{"compound": "Ca₂Sr₃BaO₆", "space_group": "C2/m, monoclinic", "method": "r²SCAN+D3(BJ)", "remark": "doubtful", "orientationally averaged effective hole mass (harmonic average) [m_e]": 0.847}
{"compound": "Ge2Bi2Te3Se3", "space_group": "Cm", "method": "SCAN+rVV10", "remark": "doubtful: the gap is so narrow that the bands may be inverted", "orientationally averaged effective hole mass (harmonic average) [m_e]": 0.283}
{"compound": "GaRhTiMg", "space_group": "F4̄3m, cubic", "method": "r2SCAN", "orientationally averaged effective hole mass (harmonic average) [m_e]": 0.873}
{"compound": "Ca8N2Bi2TeSe", "space_group": "Amm2", "method": "PBEsol", "orientationally averaged effective hole mass (harmonic average) [m_e]": 0.222, "isotropic shear modulus μ (Hill approximation) [GPa]": 31.34, "Young's modulus E in the Hill approximation [GPa]": 77.24, "VRH Poisson's ratio": 0.232, "vL (polycrystal) [km/s]": 4.427}
{"compound": "Rb3Ag3Sb2", "space_group": "R-3m", "method": "rev-vdW-DF2", "orientationally averaged effective hole mass (harmonic average) [m_e]": 0.652}
{"compound": "Tl₂Li₂SSe₃", "space_group": "C2, monoclinic", "method": "HSEsol", "orientationally averaged effective hole mass (harmonic average) [m_e]": 0.408, "isotropic shear modulus μ (Hill approximation) [GPa]": 14.21, "Young's modulus E in the Hill approximation [GPa]": 37.46, "Γ-point frequency of the computational cell's topmost phonon branch [cm^-1]": 378.2, "VRH Poisson's ratio": 0.319, "vL (polycrystal) [km/s]": 3.074}
{"compound": "AlScCu₂Cl₈", "space_group": "C2, monoclinic", "method": "PBEsol", "remark": "doubtful: it relaxed to a cell whose proportions differ from the given one's by over 8%", "orientationally averaged effective hole mass (harmonic average) [m_e]": 5.535, "isotropic shear modulus μ (Hill approximation) [GPa]": 5.46, "Young's modulus E in the Hill approximation [GPa]": 13.11, "Γ-point frequency of the computational cell's topmost phonon branch [cm^-1]": 477.6, "ΔH_mix relative to CuScCl₄ (I4̄) and CuAlCl₄ (I4̄) [meV atom⁻¹]": 0.419, "VRH Poisson's ratio": 0.200}
{"compound": "SrS₃ (strontium trisulfide)", "space_group": "P4̄2₁m, tetragonal", "method": "TASK", "orientationally averaged effective hole mass (harmonic average) [m_e]": 1.662}